Calculated properties

| Formula | System | Theory | Remark | Log10 of the rate of crossing the barrier in s⁻¹ (from the gas at 1 Torr, per free site, 100 °C) | Log10 of the rate of crossing the barrier in s⁻¹ (from the gas at 1 Torr, per free site, 200 °C) | Log10 of the rate of crossing the barrier in s⁻¹ (from the gas at 1 Torr, per free site, 300 °C) | Log10 of the rate of crossing the barrier in s⁻¹ (from the gas at 1 Torr, per free site, 400 °C) | Log10 of the rate constant of crossing the barrier in s⁻¹ (from the adsorbed state, 100 °C) | Log10 of the rate constant of crossing the barrier in s⁻¹ (from the adsorbed state, 200 °C) |
|---|---|---|---|---|---|---|---|---|---|
| (101) face of α-cristobalite (SiO₂) bearing 4.9 single silanols (≡Si–OH) per square nanometre | reaction O-GeH3* + H2O → O-GeH2(OH)* + H2 (co-reactant's ligand exchange; following O-H* + Ge2H6 → O-GeH3* + GeH4; the grafted Ge is bonded to one O of the surface; GeH3 = germyl), 1.63 nm² supercell | transition-state theory on RPBE//r2SCAN+rVV10 | r2SCAN+rVV10 missed its lab check on barriers | -20.3 | -16.1 | -13.3 | -11.4 | -13.0 | -8.1 |